{"formula": "Hf2ZrTiS8 (hafnium zirconium titanium sulfide)", "sg": "P2/m, monoclinic", "case": "+1.5% axial strain in the [010] direction", "xc": "PET-OMat-S+D3(BJ) (machine-learned potential)", "lowest optical phonon at the zone centre (negative if imaginary) [cm⁻¹]": -51.77}